Computed values

lead hafnium oxide (Pb3Hf2O10) (Pbcn, No. 60), gap: G0W0, wavelength: 589, thickness: 500 | an independent-particle absorption spectrum (r2SCAN, shifted to G0W0's gap) | theoretical energy of the absorption threshold above the fundamental gap: 0.13 eV | refractive index at a wavelength of 589 nm: 2.56 | birefringence at 589 nm: 0.186
As4Be9Te6Zn3 (C222, No. 21), gap: HSE06, wavelength: 589, thickness: 500 | an independent-particle absorption spectrum (r2SCAN, shifted to HSE06's gap) | theoretical energy of the absorption threshold above the fundamental gap: 0.56 eV | refractive index at a wavelength of 589 nm: 3.20 | birefringence at 589 nm: 0.090